DFT results

At the MS-B86bl level, Heusler NdCu2In shows a net magnetic moment μ of 0.8 μB per atom.
At the HSE06 level, a neutral V_Ni center (site 4 of 5) in orthorhombic Mn2FePdNi8 (space group Amm2, #38) (24-atom cell) (remark: doubtful: the cells may be in different spin or electronic states, so their differences needn't come from the stated change) shows a density of states within about 0.4 eV of the Fermi energy of 0.273 states/eV per atom, an electron spin polarization in an energy window around EF of -20.13 %, a total spin magnetic moment of the cell of 34.93 μB and a maximum atom-resolved spin moment of 4.042 μB.